Crystal, Space group, System, Method, Work of adhesion to the (001) surface of MgO using the PBEsol functional [J/m²]
Ti8Ga4N, P4/mmm, partner: MgO(001), DFT-PBEsol, 2.13